Calculated properties

Q: What does r2SCAN+SOC give for monoclinic SrMgP3O2N5 in P2_1/c?
A: The spin splitting of the valence band is 0.00 meV, the VB spin-splitting coefficient α is 0.00 eV Å, the energy separation of the spin-split conduction bands is 0.00 meV and the conduction-band spin-splitting constant α is 0.00 eV Å.